Simulation summary

SrRh2As2 in P21/c / OFR2 / N(E) within ~0.4 eV of EF: 0.428 states/eV per atom
orthorhombic GaLa₅Pd₂ in Fmmm, no. 69, neutral vacant Ga site, supercell size: 32 atoms / rev-vdW-DF2 (remark: doubtful: the average over energy may be far from the value at the Fermi level itself, and can even change the other way) / N(E) within ~0.4 eV of EF: 1.166 states/eV per atom
NbRh in P2/m, Au substituting for Rh (site 2 of 2), 1 in 12 / r2SCAN / N(E) within ~0.4 eV of EF: 0.865 states/eV per atom
cubic PPd₂ in Fm3̄m, no. 225, Cu substituting for Pd, 1 out of 16 / PBEsol / N(E) within ~0.4 eV of EF: 0.621 states/eV per atom
trigonal N₃NbTaV in P3m1, no. 156 / revTPSS / N(E) within ~0.4 eV of EF: 0.165 states/eV per atom
tetragonal Au₂SnSrZn in I4̄m2, no. 119 / vdW-DF2 / N(E) within ~0.4 eV of EF: 0.458 states/eV per atom
NbCoAl in Amm2, neutral Co vacancy (site 1 of 3), 36-atom cell / r2SCAN / N(E) within ~0.4 eV of EF: 0.903 states/eV per atom
tetragonal Cu₄GaSn₃Sr₂ in P4̄m2, no. 115, neutral vacant Sn site (5-fold site), supercell size: 30 atoms / rev-vdW-DF2 / N(E) within ~0.4 eV of EF: 0.458 states/eV per atom
cubic Ir₂ZnZr in Fm3̄m, no. 225 / LDA / N(E) within ~0.4 eV of EF: 0.232 states/eV per atom
tetragonal AuNi₅Te₈ in I4̄m2, no. 119 / TASK / N(E) within ~0.4 eV of EF: 0.572 states/eV per atom
alpha-CTa₂ / HSE06 / N(E) within ~0.4 eV of EF: 0.207 states/eV per atom
monoclinic NTiZr in C2/m, no. 12, neutral N self-interstitial, supercell size: 36 atoms / vdW-DF3-opt2 / N(E) within ~0.4 eV of EF: 0.648 states/eV per atom
cubic Bi₃Mg₄ in I4̄3d, no. 220, neutral vacant Mg site, supercell size: 28 atoms / MGGAC / N(E) within ~0.4 eV of EF: 0.555 states/eV per atom
orthorhombic Ni₃SbSn₂ in Cmcm, no. 63 / HSE06 / N(E) within ~0.4 eV of EF: 0.351 states/eV per atom
MnAl12 in Im-3 / WC / N(E) within ~0.4 eV of EF: 0.295 states/eV per atom
D019 Mg₃Y / v2-sregTM / N(E) within ~0.4 eV of EF: 0.756 states/eV per atom
rhombohedral CGe₆ in R3m, no. 160, neutral vacant Ge site (site 8 of 12), supercell size: 42 atoms / TM / N(E) within ~0.4 eV of EF: 0.187 states/eV per atom
tetragonal La₂NiY in P4mm, no. 99 / r2SCAN / N(E) within ~0.4 eV of EF: 1.210 states/eV per atom
WMo3 in Pm-3n, neutral W vacancy, 32-atom cell / r2SCAN / N(E) within ~0.4 eV of EF: 0.619 states/eV per atom
rhombohedral Cu₂GaY₄Zn in R3̄m, no. 166, Ge substituting for Ga, 1 out of 4 / r2SCAN+SOC / N(E) within ~0.4 eV of EF: 0.686 states/eV per atom
hexagonal NbSe₂ in P6₃/mmc, no. 194, Y substituting for Nb (site 2 of 2), 1 out of 12 / HSE06+D3(BJ) / N(E) within ~0.4 eV of EF: 0.490 states/eV per atom
La6CN2O3 in C2/m / r2SCAN / N(E) within ~0.4 eV of EF: 0.242 states/eV per atom
monoclinic Ag₂La₃Pt₇ in C2/m, no. 12, neutral Pt-on-Ag antisite defect, supercell size: 36 atoms / PBEsol / N(E) within ~0.4 eV of EF: 0.568 states/eV per atom
hexagonal CoPt₂ in P6̄2m, no. 189 / HSE06 (remark: doubtful: the run may have ended in a false, metastable or unconverged electronic or spin state) / N(E) within ~0.4 eV of EF: 0.384 states/eV per atom / spin polarization P close to the Fermi level: -40.44 % / maximum atom-resolved spin moment: 2.506 μB